First-principles data

r²SCAN+rVV10 predicts that a w-Al0.67Sc0.33N(0001) capacitor (Mo(110) electrodes, shorted, V = 0) (8 cation planes thick, ordered alloy with zigzag chains of the rarer cation, bcc Mo strained to fit the film, abrupt single-domain model, with 2/3 N added for each outermost cation at its top interface, polarized away from the top interface) (remark: the same calculation in HSE06 missed its lab check; an electrode reconstructed) has an electron injection barrier at the electrode from which the polarization points away of 1.78 eV, a Φn (P pointing toward the interface) of 1.37 eV, a hole barrier height for polarization directed away from the interface of 1.44 eV and a hole barrier height for polarization directed toward the interface of 1.85 eV.
optB88-vdW//r²SCAN+rVV10 gives the reaction SiMe3Cl → C3H8ClSi* + H* (by C-H scission; SiMe3Cl = chlorotrimethylsilane) on pristine Cu(111) (supercell area of 0.88 nm²) (remark: r2SCAN+rVV10 missed its lab check on barriers) a surface reaction barrier starting from the adsorbed state of 1.56 eV and a transition-state level, with the zero of energy at the separated reactants of 1.02 eV.
RPBE//r²SCAN+rVV10 gives the etch step *MoOF3 + *F → MoOF4(g) (the Mo is an adatom, and takes F from the terrace) on Mo(110) at a terrace loading of 8.0 F/nm² (cell area 1.12 nm²) (remark: not checked against measurements; a higher saddle may lie on the way; the reference surface isn't in its lowest form) a kinetic barrier of 1.02 eV, a reverse barrier from the adsorbed products of 0.72 eV and an overall energy barrier, desorption included (largest energy rise from any state to any later state) of 1.32 eV.
r²SCAN+rVV10 gives O2/α-Al2O3(0001) (clean surface) (associative (non-dissociative) adsorption at 0.73 nm⁻²) (remark: not checked against measurements) an Ead (negative values indicate attraction to the surface) of -0.32 eV.
r²SCAN predicts that an O atom (bonded to 3 In and 1 Ga; 3.57 Å from the defect) at an O vacancy holding one H (charge +1; as H on metal; the missing O was bonded to 1 In, 1 Ga and 1 Zn; nearest metals Ga at 2.0 Å, In at 2.3 Å, Zn at 2.5 Å, Ga at 2.8 Å and Ga at 3.2 Å) in amorphous InGaZnO4 (a-InGaZnO4) (remark: such values missed their lab check; a learned potential made the glass) has a nuclear quadrupole coupling constant C_Q of ¹⁷O of 2.20 MHz and a quadrupolar asymmetry parameter ηQ of 0.38.
r²SCAN+rVV10 gives atomic F adsorbed on bare monoclinic HfO2(001) (0.95 adsorbates per nm²) (remark: the surface is metastable, as it has a lower form; a bond of the surface opens) a closest bonding distance of adsorbate F to surface Hf of 2.02 Å.
optB88-vdW//rev-vdW-DF2 gives the reaction Ru(Cp)* → Ru(cyclo[CCHCHCHCH])* + H* on Ru(10-11) (remark: this method puts whole depositions too far uphill) a reaction energy E_rxn, non-interacting separate adsorbates of 0.01 eV.
ωB97M-V/SMD//B3LYP-D4 predicts that the aqueous Si(OH)3-CH2SiH3 + HF reaction (Si-C cleavage, SiC or SiCO cluster model) (no further explicit waters, etchant at 1 mol/L, a second alternative to the lowest path found, dissociative path) (remark: this method missed its lab check) has an activation free energy at 25 °C (largest rise from the reactants or any earlier minimum) of 162.7 kJ/mol.
optB86b-vdW predicts that a bilayer of GaSe-type Ga2SSe (Se-Ga-Ga-S from the bottom) on H-MoTe2 in AbA AbbA stacking (sites lettered from the bottom, anions in capitals, strained to a common lattice) (remark: not checked against measurements) has a change in electrostatic potential from the bottom vacuum to the top vacuum of -252.3 mV.
HSE06 at r²SCAN's lattice predicts that the (Sc_Si + H_i) complex in 4H-SiC (4H polytype, charge 0, Cs symmetry, local vibrational mode: the 2nd highest of 4, a bend or wag of H across its bond to C) has a wave number within the harmonic approximation of 1029 cm⁻¹.
PBEsol ΔSCF on r²SCAN+rVV10 geometries predicts that a surface Ti atom (bonded to 5 O; 2.7 Å below the surface's top heavy atom; one of 3 alike) of chlorinated rutile TiO2(110), with 2.6 terminal Cl and 2.6 bridging Cl per nm² (remark: its lab check passed, but had no case like this; its calibration, in a metal, may not carry over; less sure for a transition metal in a compound) has a Ti 2p3/2 binding energy (referenced to the vacuum level, calibrated to one measured line) of 463.60 eV.
LAK on r²SCAN geometries gives a Zn atom (neighbours O at 1.89, 1.95, 1.97 and 2.01 Å; nearest metal Zn at 3.01 Å; 4.72 Å from the defect) at an O vacancy holding one H (charge 0; as H on metal; the missing O was bonded to 3 Ga; nearest metals Ga at 1.7 Å, Ga at 1.9 Å, Ga at 2.2 Å, Zn at 3.1 Å and Ga at 3.1 Å) in amorphous Ga-Zn-O with Ga:Zn = 2:1 (remark: a learned potential made the glass; this form is never the stable one in HSE06) a s-channel spin population in the atom's projector augmented-wave sphere of 0.003 electrons, an atomic p spin population (PAW sphere) of 0.003 electrons and a nd↑ − nd↓ in the atom's PAW sphere of 0.003 electrons.
HSE06 gives C on Si's site near the interface of nitrided SiO2 on 4H-SiC(11-20) (in 4H-SiC, d = 3.7 Å from interface 2, site CN = 4 (C)) (remark: one site in one model; one charge is only metastable; this method missed its lab check) an ε(+1/0) − E_VBM, 4H-SiC of -0.08 eV, a thermodynamic charge-transition level ε(+1/0) below the conduction-band minimum of 4H-SiC of 3.22 eV, a thermodynamic transition level ε(+1/0) relative to the valence band maximum of amorphous SiO2 of 2.51 eV, an energy from the +1/0 transition level up to the amorphous SiO2 CBM of 4.96 eV, an ε(0/-1) − E_VBM, 4H-SiC of 3.31 eV and a thermodynamic charge-transition level ε(0/-1) below the conduction-band minimum of 4H-SiC of -0.18 eV.
r²SCAN+rVV10 gives a free-standing (101) film of 12 cation layers cut from polar orthorhombic (Pca21) ZrO2 (polar axis c, with 1 × (OH⁻ added on the positive face and H⁺ added on the negative face) per 37 Å² cell) (remark: not checked against measurements) a mean bond distance from O to its 2 nearest-neighbor cations at the surface the polarization points away from of 1.98 Å, an average Bader charge of O bonded to 2 cations at the negative polar face of -1.25 e, a mean bond distance from O to its 3 nearest-neighbor cations at the surface the polarization points away from of 2.16 Å, an average Bader charge of O bonded to 3 cations at the negative polar face of -1.32 e, an average M–(μ_2-OH) bond length at the P− surface of 2.24 Å and a Bader charge averaged over OH species bonded to 2 cations at the surface with negative bound charge of -0.72 e.
optB86b-vdW on r²SCAN geometries gives the point defect W_Ti in TiN (titanium nitride) (Fm-3m) (chemical-potential range limited by precipitation of the pure elements or by vacancies forming spontaneously, without other compounds as competing phases) (remark: not checked against measurements) a solution energy of W under Ti-rich conditions, relative to bulk W of 2.52 eV and a solution energy of W under N-rich conditions, relative to bulk W of 0.00 eV.
r²SCAN+rVV10 predicts that one CH4 molecule in reduced-density amorphous SiO2 (static geometry at the minimum-energy site of one simulation cell, centre 3.45 Å from the closest atom of the guest-free glass, closest contact H···O = 2.93 Å) (remark: the glass is a bond-switching model) has a rigid-host harmonic ω_max of the guest of 3130 cm⁻¹, a 2nd largest harmonic wavenumber of the guest species with the host immobilized of 3120 cm⁻¹, an ω_harm of the guest (3rd highest mode, fixed host) of 3120 cm⁻¹, a 4th highest harmonic vibrational wavenumber of the guest in the rigid glass of 3010 cm⁻¹, a 5th highest harmonic vibrational wavenumber of the guest in the rigid glass of 1540 cm⁻¹ and a 6th highest harmonic vibrational wavenumber of the guest in the rigid glass of 1540 cm⁻¹.